Task: estimate the PBEsol ΔSCF on r²SCAN+rVV10 geometries result for a C atom (in C3H6O; bonded to 3 H and C; C-C 1.51 Å) of reacted acetone (inserted into a surface Si-O bond) on amorphous SiO2 with 4.1 F per nm² (coverage 0.69 per nm²) (remark: not checked against measurements; one small patch, and a learned potential made the glass; the surface is metastable, as it has a lower form; other products may be lower).
Answer: core-level C 1s binding-energy shift (relative to C bonded to 3 H and C in gaseous acetone) -0.70 eV